Calculations on Ge5SSe3Te in #160 ((0001) in-plane biaxial strain of +0.5%) with DFT-LDA (remark: doubtful: it relaxed to a cell whose proportions differ from the given one's by over 8%) yield an E(ε) − E(0) of 0.397 meV per atom and an average of the two in-plane principal stresses (tension taken as positive) of 0.573 GPa.
With DFT-LDA, we obtain for AsB4PSb2 in #160 (uniaxial strain ∥ [11-20]: -1%) an E(ε) − E(0) of 1.255 meV per atom and a uniaxial stress σ (positive in tension) of -2.659 GPa.
With MACE-MPA-0+D3(BJ) (machine-learned potential), we obtain for CdMg2O8Pt2Zn in #44 (uniaxial strain ∥ [010]: -1%) an E(ε) − E(0) of 0.634 meV per atom and a uniaxial stress σ (positive in tension) of -1.704 GPa.
With DFT-LDA, we obtain for orthorhombic silicon disulfide (uniaxial strain ∥ [100]: +3%) (remark: doubtful: it relaxed to a cell whose proportions differ from the given one's by over 8%) an E(ε) − E(0) of 0.268 meV per atom and a uniaxial stress σ (positive in tension) of 0.152 GPa.
With r2SCAN meta-GGA, we obtain for AcScTeO6 in P312 (-2% uniaxial strain along [0001]) an E(ε) − E(0) of 2.087 meV per atom and a uniaxial stress σ (positive in tension) of -2.234 GPa.
Calculations on pyrite-type N2Si ((001) in-plane biaxial strain of -2.4%) with MACE-MPA-0 (machine-learned potential) yield an E(ε) − E(0) of 20.13 meV per atom and an average of the two in-plane principal stresses (tension taken as positive) of -19.94 GPa.
Calculations on As4Ca3Cd2Cu2 in #164 ((11-20) biaxial strain, ε∥ = -2.25%, ε⊥ = 0) with GGA-PBEsol yield an E(ε) − E(0) of 10.31 meV per atom and an average of the two in-plane principal stresses (tension taken as positive) of -3.683 GPa.
Calculations on As2Mg2PSbSi2 in #5 ((001) in-plane biaxial strain of +3%) with vdW-DF3-opt1 yield an E(ε) − E(0) of 12.99 meV per atom and an average of the two in-plane principal stresses (tension taken as positive) of 2.909 GPa.
Calculations on Sc2ZnGeO6 in R3 (+3.6% shear strain between [11-20] and [1-100]) with rigid-ion Morse (force field) yield an E(ε) − E(0) of 4.382 meV per atom and a shear stress of 3.615 GPa.
With GGA-PBEsol, we obtain for Al5AsGaP5 in #8 ((001) in-plane biaxial strain of -2%) an E(ε) − E(0) of 9.145 meV per atom and an average of the two in-plane principal stresses (tension taken as positive) of -3.566 GPa.
Calculations on Ca2Ge in Fm-3m (-0.75% biaxial strain in the (001) plane) with r2SCAN meta-GGA yield an E(ε) − E(0) of 1.231 meV per atom and an average of the two in-plane principal stresses (tension taken as positive) of -0.740 GPa.
Calculations on CsCuSe in #63 (uniaxial strain ∥ [100]: -2.4%) with GGA-PBEsol yield an E(ε) − E(0) of 1.128 meV per atom and a uniaxial stress σ (positive in tension) of -0.420 GPa.